Computed values

trigonal NaLiThN2 (space group P3m1, No. 156) | DFT-r2SCAN | magnetization M 0.00 μB/atom